- Cr3Si-type V3Pt: PBEsol lattice constant a 4.754 angstrom, D_calc 10.75 g cm⁻³, average nearest-neighbour interatomic distance 2.447 angstrom; vs lab value: a = 4.808 Å (cubic)